Formula; System; Functional; Remark; Absolute height of the 1st of 3 peaks in the oxygen K-edge absorption spectrum [Mb]; Oxygen K-edge photoabsorption cross section at peak 2 of 3 [Mb]; O K-edge XAS peak height (absolute cross section, 3rd of 3 peaks) [Mb]
amorphous InGaZnO4; "O atom (neighbours Ga at 1.98 Å (which has 4 O), In at 2.13 Å (5 O), Zn at 2.16 Å (5 O), In at 2.20 Å (5 O); 2.27 Å from the defect) at an O vacancy (charge +2; the missing O was bonded to 1 In, 2 Ga and 1 Zn; nearest metals Ga at 2.3 Å, In at 2.4 Å, Ga at 2.5 Å, Ga at 2.8 Å and Zn at 2.9 Å), 1 eV broadening, energy scale calibrated to ZnO's measured peak"; LAK with a full core hole on r²SCAN geometries; "not checked against measurements; a learned potential made the glass"; 1.09; 0.53; 0.53